crystal & system & method & remark & result \\
\hline
bare α-Al2O3(0001) & C atom (in CH3; bonded to 3 H, and to Al of the surface) of reacted ZnMe2 (split into CH3Zn (on O) and CH3 (on Al)), coverage 0.73 per nm² & r2SCAN ΔSCF on r2SCAN+rVV10 geometries & not checked against measurements; other products may be lower & core-level C 1s binding-energy shift (relative to C bonded to 3 H and Zn in gaseous ZnMe2) -2.10 eV; initial-state part of the C 1s shift (relative to C bonded to 3 H and Zn in gaseous ZnMe2) -1.35 eV; final-state (screening) part of the C 1s shift (relative to C bonded to 3 H and Zn in gaseous ZnMe2) -0.75 eV \\
hydroxyl-covered monoclinic HfO$_{2}$(001) with a bridging OH density of 7.6 × 10¹⁴ cm⁻² & C atom (in C2H3O2; bonded to 2 O and C) of reacted acetic acid (split into C2H3O2 (on Hf) and H (on O)), adsorbed at a surface density of 0.95 × 10¹⁴ per cm² & PBEsol ΔSCF on r2SCAN+rVV10 geometries & not checked against measurements; other products may be lower; less sure, as electrons probably drifted into a level that the hole pulls down & core-level C 1s binding-energy shift (relative to C bonded to 2 O and C in gaseous AcOH) -1.69 eV \\